Q: What does r²SCANh give for Cu6Cd5PdAl6S18 (space group Cm)?
A: The total magnetic moment per atom is 0.0 Bohr magnetons per atom.

Q: What does SCAN give for Al7O9N (space group C2/m)?
A: The total magnetic moment per atom is 0.0 Bohr magnetons per atom.

Q: What does r²SCAN+U+rVV10 give for PbNi2Re2TeO14 (space group P3)?
A: The total magnetic moment per atom is 0.0 Bohr magnetons per atom.

Task: estimate the DFT-HSE06 result for Ba3Mg2Cu2P4 (space group P-3m1).
Answer: total magnetic moment per atom 0.0 Bohr magnetons per atom

Q: What does r²SCAN+rVV10 give for Tb7MnBr12 (terbium manganese bromide) (space group R-3) (remark: 4f moments left out)?
A: The total magnetic moment per atom is 0.0 Bohr magnetons per atom.

Q: What does r²SCAN+rVV10 give for Hf8Si7Se9 (space group P-4m2)?
A: The total magnetic moment per atom is 0.0 Bohr magnetons per atom.

Q: What does r²SCAN+rVV10 give for niobium diselenide (space group P-62c) (remark: the magnetic order is undecided)?
A: The total magnetic moment per atom is 0.3 Bohr magnetons per atom.

Task: estimate the DFT-HSE06 result for YbCu7Mn4AlGe3Se16 (space group P1) (remark: the magnetic order is undecided).
Answer: total magnetic moment per atom 0.0 Bohr magnetons per atom

Q: What does r²SCAN+rVV10 give for InAlP2 (indium aluminum phosphide) (space group Pna21)?
A: The total magnetic moment per atom is 0.0 Bohr magnetons per atom.

Task: estimate the DFT-r2SCAN result for Hf2Te (space group P63/mmc).
Answer: total magnetic moment per atom 0.0 Bohr magnetons per atom

Q: What does DFT-r2SCAN give for Ca6Ag2SbTe9 (space group P-31m)?
A: The total magnetic moment per atom is 0.0 Bohr magnetons per atom.

Task: estimate the DFT-r2SCAN result for Mg3Ga10Sn3P16 (magnesium gallium tin phosphide) (space group P-43n).
Answer: total magnetic moment per atom 0.0 Bohr magnetons per atom

Q: What does DFT-r2SCAN give for Cu55Au4Si7 (space group P-1)?
A: The total magnetic moment per atom is 0.0 Bohr magnetons per atom.

Task: estimate the DFT-r2SCAN result for Ti2TaSn2C2 (space group R-3m).
Answer: total magnetic moment per atom 0.0 Bohr magnetons per atom

Task: estimate the DFT-r2SCAN result for CsPd4TeSe (space group Amm2).
Answer: total magnetic moment per atom 0.0 Bohr magnetons per atom

Task: estimate the r²SCAN+rVV10 result for CO2 (space group Cmce).
Answer: total magnetic moment per atom 0.0 Bohr magnetons per atom